DFT (r2SCAN) gives Si self-diffusion in bulk diamond-cubic Si (charge state 0) (remark: not checked against measurements; not relaxed in its magnetic state) a migration barrier of the Si vacancy of 0.29 eV.